First-principles data

CdZnTe2 (I-42d) was studied in Stillinger-Weber (force field), where its shear modulus (Hill average) equals 20.31 GPa, its Young's modulus (Hill average) equals 53.39 GPa, its elastic constant C11 equals 68.76 GPa, its elastic constant C12 equals 35.02 GPa, its elastic constant C13 equals 38.07 GPa and its elastic constant C33 equals 71.00 GPa.
Within DFT-PBEsol, hexagonal SSe$_2$Y$_2$ (P-6m2) is found to have a volume of 28.9 Å³/atom.